With r2SCAN meta-GGA, we obtain for SrMn₂As₂ (P3̄m1) a calculated energy gap of 0.41 eV.
Calculations on Li₂Be(CO₃)₂ (R3) with HSE06 hybrid DFT yield a calculated energy gap of 4.37 eV.
Calculations on Cu₂SiTe₃ (Cc) with HSE06 hybrid DFT yield a calculated energy gap of 0.87 eV.
With DD-r2SCANH with spin-orbit coupling, we obtain for Cs₃HS₂O₈ (C2/m) a calculated energy gap of 9.85 eV.
With r2SCANh, we obtain for olivine-type Mg2SiS4 (Pnma) a calculated energy gap of 4.09 eV.
With G0W0 with spin-orbit coupling, we obtain for BaGa₂Te₄ (I4̄) a calculated energy gap of 2.44 eV.
With r2SCAN+D4, we obtain for SiH₂Br₂ (Cmc2₁) a calculated energy gap of 5.30 eV.
Calculations on FeVO₃ (R3̄) with HSE06 hybrid DFT yield a calculated energy gap of 1.65 eV.
Calculations on CsAgCl₂ (I4̄m2) with DD-r2SCANH with spin-orbit coupling yield a calculated energy gap of 5.83 eV. Measurements on CsAgCl2 (Cmcm) find an optical gap of 4.38 eV (powder, indirect, microcrystals grown with NaCl additive (Na/Ag = 0.5), Tauc plot).
Calculations on Rb₂PdS₆ (P4₂/m) with DD-r2SCANH with spin-orbit coupling yield a calculated energy gap of 2.49 eV.
With HSE06 hybrid DFT, we obtain for FrCs₂Bi (Fm3̄m) a calculated energy gap of 0.69 eV.
With HSE06 hybrid DFT, we obtain for AcHCl2 (P63/mmc) a calculated energy gap of 5.85 eV.